First-principles data

Calculations on C$_4$H$_{14}$ClErO$_9$ (C2/c) with r2SCAN+rVV10 yield an elastic stiffness constant C$_{46}$ of 7.2 GPa.

Calculations on CuGeON (Pmc2$_1$) with r²SCAN yield an elastic stiffness constant C$_{11}$ of 247 GPa, an elastic stiffness constant C$_{12}$ of 56.2 GPa, an elastic stiffness constant C$_{13}$ of 17.9 GPa, an elastic stiffness constant C$_{22}$ of 154 GPa, an elastic stiffness constant C$_{23}$ of 57.8 GPa and an elastic stiffness constant C$_{33}$ of 95.9 GPa.

Calculations on Y2Co (C2/m) with r²SCAN yield an elastic stiffness constant C$_{46}$ of -2.3 GPa.

With r²SCAN, we obtain for RbC$_3$O$_3$ (C2/m) an elastic stiffness constant C$_{44}$ of 4.6 GPa, an elastic stiffness constant C$_{55}$ of 12.3 GPa, an elastic stiffness constant C$_{66}$ of 11.2 GPa, an elastic stiffness constant C$_{15}$ of -11.5 GPa, an elastic stiffness constant C$_{25}$ of -6.7 GPa and an elastic stiffness constant C$_{35}$ of -2.2 GPa.

With r²SCAN, we obtain for NbPdGe (Pnma) an elastic stiffness constant C$_{11}$ of 258 GPa, an elastic stiffness constant C$_{12}$ of 172 GPa, an elastic stiffness constant C$_{13}$ of 113 GPa, an elastic stiffness constant C$_{22}$ of 247 GPa, an elastic stiffness constant C$_{23}$ of 177 GPa and an elastic stiffness constant C$_{33}$ of 277 GPa.

With r2SCAN+rVV10, we obtain for LaScTe$_3$ (Pnma) an elastic stiffness constant C$_{44}$ of 17.2 GPa, an elastic stiffness constant C$_{55}$ of 32.1 GPa and an elastic stiffness constant C$_{66}$ of 33.4 GPa.

With r²SCAN, we obtain for SrSO$_4$ (I4$_1$/a) an elastic stiffness constant C$_{16}$ of -23.1 GPa.

With r²SCAN, we obtain for Ca$_2$Fe$_6$P$_5$ (I4/mmm) an elastic stiffness constant C$_{11}$ of 149 GPa, an elastic stiffness constant C$_{12}$ of 65.9 GPa, an elastic stiffness constant C$_{13}$ of 38.9 GPa, an elastic stiffness constant C$_{33}$ of 70.0 GPa, an elastic stiffness constant C$_{44}$ of 30.3 GPa and an elastic stiffness constant C$_{66}$ of 65.8 GPa.